[r2SCAN+rVV10] diamond(111), with one H on each top C atom, after replacing 1.1 H per nm² by F, 0.88 nm² surface cell (remark: from a provisional projection): pre-modification mean ICOHP of the C-C back bonds that survive, at surface C that becomes bonded to 1 added F = -10.78 eV, mean ICOHP of the intact C–C back bonds after modification, for surface C bonded to 1 added F = -11.03 eV
[r2SCAN+rVV10] 4H polytype SiC(11-20), adsorbed O coverage 3.7 nm⁻² on the initially clean surface, 1.07 nm² surface cell (remark: a lower structure may exist; a rebuilt layer, which a real surface needn't reach; from a provisional projection): initial-state average ICOHP of the back bonds to C left unbroken, for surface Si that gains 1 added O neighbours = -7.86 eV, post-modification mean ICOHP of surviving back bonds to C at surface Si bonded to 1 added O = -7.11 eV